* single W adatom on Ta(110) with Pt in a quarter of its top layer: transition-state theory on RPBE with r2SCAN+rVV10's prefactor (remark: not checked against measurements; the added element's arrangement is assumed) hopping rate per path in the easiest direction at 25 °C 3.5e-14 s⁻¹, hopping rate per path in the easiest direction at 100 °C 6.1e-09 s⁻¹, hopping rate per path in the easiest direction at 250 °C 0.0057 s⁻¹, hopping rate per path in the easiest direction at 400 °C 12 s⁻¹
* single Zr atom on freestanding InSe monolayer with one Se vacancy in the top Se layer: RPBE on r2SCAN+rVV10 geometries (remark: not checked against measurements; from below, a trap on the path costs more to leave; leaving the opening costs more) penetration barrier from above, relative to the landing site 0.76 eV, permeation barrier through the sheet from the lower side, relative to the adsorption site where the atom lands 0.92 eV
* β-Ga2O3 in C2/m, C on O's site next to Ge on Ga's site, charge 0, at a 3-fold site of O and a 4-fold site of Ga, C1 symmetry, local vibrational mode: the highest of 2, mainly a stretch of Ge-C: r²SCAN (remark: its lab check passed, but had no case like this) vibrational frequency in the harmonic approximation 907 1/cm, harmonic wavenumber ν̃ with the defect's carbon-12 atom replaced by carbon-13 875 1/cm
* N₂O* → NO* + N* on ethylbenzene-precovered Mo(110) (1.7 molecules/nm²), 1.75 nm² cell, PhEt: ethylbenzene: harmonic transition-state theory on optB88-vdW//rev-vdW-DF2 (remark: the same calculation in rev-vdW-DF2 missed its lab check on clean surfaces' barriers; the search may have missed a lower arrangement of the layer) log10 of the reverse rate coefficient in s⁻¹ per surface site at 300 °C, for unit coverages of the reacting species -10.2, log10(reaction probability per collision from the gas) at 300 °C, site blocking by the layer ignored 0.0
* hydroxylated anatase TiO2(001), with 4.7 terminal OH per nm², surface Ti atom (bonded to 5 O, and to O of the adsorbate; 1.6 Å below the adsorbate-free surface's top heavy atom; one of 2 alike) beside intact adsorbed Si(nPr)(OMe)3, coverage 0.78 per nm²: r2SCAN ΔSCF on r2SCAN+rVV10 geometries (remark: its lab check passed, but had no case like this; the real surface's full reconstruction is left out; less sure, as electrons probably drifted into a level that the hole pulls down; less sure for a transition metal in a compound) Ti 2p3/2 core-level shift with respect to the substrate line -0.09 eV, final-state component of the Ti 2p3/2 CLS (referenced to the substrate line) 0.12 eV
* amorphous In-Ga-Zn oxide (In:Ga:Zn = 5:1:6), O atom (bonded to 2 In and 2 Zn; 3.83 Å from the defect) at interstitial H (charge -1; as a hydroxyl; nearest metals Zn at 2.4 Å, Zn at 2.4 Å, In at 2.6 Å, In at 2.7 Å and Ga at 3.1 Å): r²SCAN (remark: not checked against measurements; a learned potential made the glass; it may ionize in a larger cell; metals trap two of the electrons, and in HSE06 such forms are almost never as stable as charge +1; without the cell's charged background, about 0.2 eV higher per unit of positive charge; with the core hole its sign may differ) initial-state O 1s core-level binding energy shift relative to the O average in the defect-free film -0.09 eV, ΔEB(O 1s, initial state) with respect to the same site in the defect-free cell 0.09 eV
* tungsten impurity diffusion along the Σ7 [-111](321) STGB of FCC iridium: RPBE (remark: the same calculation in r2SCAN missed its lab check) segregation energy, E_seg, with respect to the most stable bulk site in Ir (negative for attraction) -0.01 eV
* amorphous indium gallium zinc oxide with an atomic ratio of In:Ga:Zn = 4:2:3, O atom (bonded to 2 In, 1 Ga and 1 Zn; 3.98 Å from the defect) at an O vacancy (charge 0; the missing O was bonded to 2 In and 1 Zn; nearest metals In at 1.8 Å, Zn at 2.0 Å, In at 2.1 Å, In at 3.5 Å and Ga at 3.5 Å): r²SCAN (remark: such values missed their lab check; a learned potential made the glass; the sign means little, as η is near 1) ¹⁷O quadrupole coupling C_Q (eQV_zz/h) -1.84 MHz, EFG asymmetry parameter η 0.95
* amorphous indium gallium zinc oxide with an atomic ratio of In:Ga:Zn = 2:1:3, O atom (bonded to 3 In and 1 Zn at 2.01 to 2.25 Å), defect-free, quenched sample 4: r²SCAN (remark: such values missed their lab check; a learned potential made the glass) ¹⁷O quadrupole coupling C_Q (eQV_zz/h) -3.02 MHz, EFG asymmetry parameter η 0.36
* zinc-blende CdTe in F-43m, complex formed by a silver atom occupying a cadmium lattice site and a sodium atom occupying a cadmium lattice site, charge 0, Cs symmetry, local vibrational mode: the highest of 4 found about its light atoms: r²SCAN (remark: may lie within the host's longitudinal optical band) kinetic energy fraction of the mode localized on a Cd atom near the defect 0.04, angle of the mode eigenvector to a ⟨110⟩ axis at the defect's sodium atom 2 deg
* gaseous Pd(hfac), name: (hexafluoroacetylacetonato)palladium: G0W0@ωB97X-D3(BJ)//ωB97X-D3(BJ) (remark: not checked against measurements) electron binding energy of occupied level 7, numbered downward from the highest with degenerate levels taken together 11.0 eV, electron binding energy of occupied level 8, numbered downward from the highest with degenerate levels taken together 11.0 eV, electron binding energy of occupied level 9, numbered downward from the highest with degenerate levels taken together 11.4 eV, electron binding energy of occupied level 10, numbered downward from the highest with degenerate levels taken together 12.2 eV, electron binding energy of occupied level 11, numbered downward from the highest with degenerate levels taken together 12.5 eV, electron binding energy of occupied level 12, numbered downward from the highest with degenerate levels taken together 12.6 eV
* H interstitial close to the Si(001)/SiO₂ interface, 2.7 Å into the amorphous SiO2 from interface 1, bonded to 1 O at charge +1, bonded to 1 Si at charge -1: HSE06 (remark: one site in one model) total spin magnetization in charge state -1 0.00 μB, distance from the H atom to its nearest bonded neighbor, Si, in the -1 charge state 1.509 Å, IAO charge of the H atom, charge state -1 -0.27 e